Within r2SCAN, EuSrSe2 in P4/mmm is found to have a magnetization M of 1.75 Bohr magnetons per atom.